PBE0@PBE predicts that the (010) surface of Na2Te (space group Pnma) (4.8 Å film) has a calculated band gap of 3.12 eV.